Simulation summary

Crystal	Symmetry	Functional	Bulk modulus B0 [GPa]
PbCu2SiS4	No. 154	GGA-PBEsol	66
Ti4CrGe3	No. 162	r²SCAN	130